- a single Cu adatom on two layers of pseudomorphic Ag on Pt(111): PBEsol (remark: the added element's arrangement is assumed) distance to the nearest Ag atom (at the easiest hop's saddle) 2.46 Å, height above the clean surface's outermost atom (at the easiest hop's saddle) 1.88 Å, Bader charge (at the easiest hop's saddle) 0.09 e, magnitude of its Hirshfeld spin moment (at the easiest hop's saddle) 0.00 μB